- W6Mo(101) slab (I4/mmm, tetragonal), 9.4 Å film: r²SCAN work function 4.00 eV
- IrRh2In3, (010)-oriented slab, about 13 Å thick ({110} on the underlying cubic axes), with Ga for the outermost In: r²SCAN work function 4.78 eV
- MgCu5(100) slab (C2/m, monoclinic), 3.9 Å film: SG4 work function 4.31 eV
- Sc2VC2(110) slab (C2/c, monoclinic), 9.1 Å film: GGA-PBEsol work function 2.55 eV
- Nb3Rh (Fm-3m), (110) surface, 4.5 Å film: r2SCAN+SOC work function 4.31 eV
- BaAu2SnSb(100) slab (I-4m2, tetragonal), 9.4 Å film: r2SCAN+D3(BJ)-ATM work function 3.68 eV
- MgAg3ZnGa (P21/m), (100) surface, 14.8 Å film: HISS work function 4.11 eV
- IrRh2In4 (R-3m), (10-11) surface, 11.5 Å film: r2SCAN+SOC work function 4.19 eV
- PtGe2 (platinum digermanide) (Pnnm, orthorhombic), (110)-oriented surface, 4.2 Å film: r2SCAN+SOC work function 5.07 eV
- CrFe2Rh(100) slab (I4/mmm, tetragonal), 7.2 Å film: GGA-PBEsol (remark: doubtful) work function 4.57 eV
- Nb4GaGe(101) slab (P4/mcc, tetragonal), 8.0 Å film: HSE work function 3.85 eV
- Co2Pt, (110)-oriented slab, about 7 Å thick ({100} on the underlying cubic axes), with Ni for the outermost Co: HSE (remark: doubtful: the cells may be in different spin or electronic states, so their differences needn't come from the stated change) work function 4.52 eV